Simulation summary

| Formula | System | Theory | Remark | Work function of the uncoated surface [eV] |
|---|---|---|---|---|
| pristine (111) facet of Ir | ordered monolayer of the sulfonic acid C12H26O3S (R-SO3H → RSO3* + ½ H2, R = dodecyl), packing density 3.93 molecules/nm², 1 per supercell | BEEF-vdW on rev-vdW-DF2 geometries | not checked against measurements | 5.71 |